Computed values

| crystal | case | theory | remark | result |
|---|---|---|---|---|
| C-type yttrium(III) oxide | Na replacing Y (Na(Y)), 8a site, CN = 6 (O), d_avg = 2.28 Å | DFT-r2SCAN | this charge state isn't settled | Na local moment for q = +1 (PAW sphere) 0.00 Bohr magnetons |
| ferroelectric lithium metaniobate | Na replacing Nb (Na(Nb)) | DFT-r2SCAN | this charge state isn't settled | Na local moment for q = +3 (PAW sphere) 0.00 Bohr magnetons; Na local moment for q = +1 (PAW sphere) 0.00 Bohr magnetons |